First-principles data

formula  space group  case  functional  remark  result
CuAl2  I4/mcm  randomly placed Ir atoms on Cu sites, 11.9 per 100 lattice sites, or 36% of the Cu sites  PBEsol  -  density of states at the Fermi level 0.39 states/(eV atom)
GaP  F-43m  As on Ga's site at the P core of the 30° Shockley partial, Burgers vector 1/6⟨112⟩, line along ⟨110⟩, glide plane (111), core structure: glide set, with its core atoms paired along the line, one defect per 15.4 Å of line  HSE06 on r2SCAN geometries  not checked against measurements  most stable charge state (at the core, Fermi level at mid-gap) 0.00 e; most stable charge state (in the bulk, Fermi level at mid-gap) 1 e; transition level above the bulk valence band (+2/+1, in the bulk) 0.80 eV; transition level above the bulk valence band (+1/0, in the bulk) 1.19 eV; transition level above the bulk valence band (0/-1, in the bulk) 2.19 eV
the gas-phase silylation ZrF4 + SiHCl3 → Zr(SiCl3)F3 + HF  -  -  CCSD(T)//ωB97X-D3(BJ)  not checked against measurements; DFT didn't confirm the whole path; its basis overbinds saddles with such heavy atoms, so the barrier is probably too low  transition-state enthalpy at 298 K (relative to the separated reactants, singlet path, step 1 of 2) 168.0 kJ/mol
layered hexagonal phase of Zn₀.₆₇Mg₀.₃₃O with zirconium on 4.17% of the cation sites and a compensating cation-vacancy concentration of 4.17% of those sites, constrained to stay flat  -  stress-free, Zn₂₈Mg₁₆Zr₂O₄₈ SQS supercell, one configuration  r²SCAN  not checked against measurements  lattice constant a 3.457 Å; lattice constant c 4.387 Å
HfO₂(-111) (monoclinic, hydroxylated, 2.3 terminal OH nm⁻² + 2.3 bridging OH nm⁻²)  -  surface Hf atom (bonded to 6 O, and to Br of the adsorbate; 1.5 Å below the adsorbate-free surface's top heavy atom; one of 2 alike) beside intact adsorbed SiBr4, adsorbate coverage of 0.76 per nm²  r2SCAN+rVV10  partly dissociated, with a bond stretched by over 18%; at best metastable, as a reacted form is lower  shortest bond length Hf-O 2.04 Å; longest bond length Hf-O 2.20 Å; bond length Hf-Br (to the adsorbate) 2.93 Å
amorphous In-Ga-Zn oxide (In:Ga:Zn = 1:4:1)  -  In atom (bonded to 4 O and 1 H; to 6 O without the defect; 1.95 Å from the defect) at an O vacancy holding one H (charge +1; as H on metal; the missing O was bonded to 1 In, 1 Ga and 1 Zn; nearest metals Ga at 1.9 Å, In at 2.2 Å, Zn at 2.2 Å, Ga at 3.4 Å and Ga at 3.6 Å)  r²SCAN  not checked against measurements; a learned potential made the glass; without the cell's charged background, about 0.2 eV higher per unit of positive charge; with the core hole its sign may differ  initial-state In 1s binding-energy shift (relative to its element's mean in the defect-free film) 0.74 eV; initial-state In 1s binding-energy shift (relative to the same atom without the defect) 0.72 eV
nucleophilic cleavage of the Si–Cl bond in Si(SiH₃)₃–Cl (a cluster model for Si following a halogen etch) by the F⁻ anion in aqueous media  -  2 added explicit waters, c(etchant) = 1 mol/L, along the associative path  PBE0-D3(BJ)/SMD//B3LYP-D4  this method missed its lab check; rough, as its top isn't a saddle  Gibbs energy barrier at 25 °C (largest rise from the reactants or any minimum reached first) 31.2 kJ/mol; log10 of the Eyring rate per bond in s⁻¹ (25 °C, 1 mol/L of etchant) 7.3
reaction TiCpCl3(g) + 7 SiH2I2(g) → TiSi2(s) + 7/2 SiI4(g) + 3/2 SiCl2(g) + 5/2 C2H2(g) + 7 H2(g)  -  -  ωB97M-V with measured sublimation enthalpies and rev-vdW-DF2's formation energy of the solid  this method missed its lab check  reaction enthalpy at 298 K 6.70 eV
hydrogen-terminated silicon (110) with one Si-H bond per top-layer atom  -  etch step F2(g) → F (on the site's neighbour Si) + F (on the site's own Si), with the surface's Si-Si parted (the first reaction of F2 near the Si-Si back bond of (*Si)(*SiH)SiF2; once the site has reacted with 1 HF), cell area 1.25 nm²  HSE06-D3(BJ)//r2SCAN+rVV10  not checked against measurements; its electronic state is in doubt  adsorption energy before reaction (negative if bound) -0.05 eV
Zn segregated to the Ir(111)/Ru(0001) coherent interface  -  most stable solute site, one solute atom every 0.77 nm², 1:1 match of surface cells, rotated 0°, Ru strained 0.5% and 0.5% in-plane  r²SCAN  an idealized interface, with no sites tried inside the Ru  shortest Zn-Ir distance from the solute 2.72 Å; Bader charge of the Zn solute 0.69 e; Voronoi volume of the Zn solute 14.4 Å³
NbAl₃  I4/mmm, tetragonal  D0₂₂ type, tensile loading along [001] superimposed on 4 GPa hydrostatic pressure held fixed, remaining stresses relaxed, stress and strain referred to the pressurized reference state  r²SCAN  -  volume change (at 15% tensile strain) 12.0 %
MgO  -  magnesium-vacancy-assisted migration of magnesium-site beryllium, path: the lowest for long-range travel, charge -2  r²SCAN  a rival form or path lies close; not checked against measurements  migration volume (positive if pressure raises the barrier) 4.4 Å³; slope of the migration barrier with tensile biaxial strain in the (001) plane (minimum over orientations) -101 meV/%; slope of the migration barrier with tensile biaxial strain in the (001) plane (maximum over orientations) -38 meV/%; slope of the migration barrier with tensile strain under uniaxial stress along [110] (minimum over orientations) -142 meV/%; slope of the migration barrier with tensile strain under uniaxial stress along [110] (maximum over orientations) 46 meV/%
monolayer of MoS2, then modified (S replaced by Cl: 1.4 per nm²)  -  recoil ejection of MoCl from the surface, kick along the outward normal to the group MoCl as a whole with ligands that it shared with its neighbours, which has 5 Mo-S and 2 Cl-Mo bonds to the surface and whose Mo lies 1.77 Å below the highest atom, 1.40 nm² cell at 0 K, one trajectory after a recoil of 15.32 eV  r2SCAN molecular dynamics  -  rise of the MoCl (at 12.62 fs) 0.57 Å; rise of the MoCl (at 24.62 fs) 1.02 Å; rise of the MoCl (at 42.08 fs) 1.56 Å; rise of the MoCl (at 60.36 fs) 2.07 Å; rise of the MoCl (at 78.56 fs) 2.57 Å; rise of the MoCl (at 96.86 fs) 3.03 Å
the reaction Ir(EtCp)(cod)* → Ir(EtCp)* + cod* on Ir(211) precovered with 7.7 CO per nm²  -  1.82 nm² cell, cod: 1,5-cyclooctadiene  harmonic transition-state theory on rev-vdW-DF2  this method missed its lab check on clean surfaces' barriers; the path may rise further; only an estimate, as no saddle converged; may be too fast, as any rise to the separated fragments isn't counted  log10 of the forward rate constant in s⁻¹ (200 °C) -25.2; log10 of the forward rate constant in s⁻¹ (300 °C) -18.4; log10 of the forward rate constant in s⁻¹ (400 °C) -13.6; log10 of the reaction probability per collision from the gas (300 °C, if the layer doesn't block it) -21.3
TiB₂  P6/mmm, hexagonal  single additional Ga atom, B-site kick-out, with the displaced B kept in the cell  r²SCAN  -  Bader charge of Ga -0.18 e; magnetic moment of Ga 0 μB; relaxation volume 20.2 Å³; shortest Ga-B distance 1.94 Å; shortest Ga-Ti distance 2.45 Å
the gas-phase ligand exchange Cu(dmap)2 + SiH2Cl2 → CuH(dmap) + SiHCl2OCH(CH2N(CH3)2)(CH3)  -  dmap: 1-dimethylamino-2-propoxide  ωB97X-D3(BJ)  -  Cu-H distance (new bond in the first product) 1.52 Å; Cu-H Mayer bond order (new bond in the first product) 0.94; Hirshfeld charge on the Cu in the first product 0.47 e; Si-O distance (new bond in the second product) 1.64 Å; Si-O Mayer bond order (new bond in the second product) 1.51; Hirshfeld charge on the Si in the second product 0.34 e